r2SCAN gives orthorhombic La2CoAg3Si4 (C222) (remark: not the ground state) an avg. distance from Co to its 4 NNs of 2.451 Å.
r2SCAN gives tetragonal BaMnCoP2 (I-4m2) (remark: doubtful: a missing or small moment may come from starting with too little spin, or none) an avg. distance from Co to its 4 NNs of 2.198 Å.
r2SCAN predicts that orthorhombic Sc2Co5IrB4 (Cmmm) has an avg. distance from Co to its 4 NNs of 2.042 Å.